Compound & Symmetry & Method & Remark & Mixing energy relative to Tl$_2$ZrBr$_6$ and Cs$_2$ZrBr$_6$ in the R$\bar{3}$ structure [meV per atom] \\
\hline
Br6 Cs1 Tl1 Zr1 & R3 & r²SCAN+rVV10 & doubtful: the cell and its end members may not have kept one structure & 7.992 \\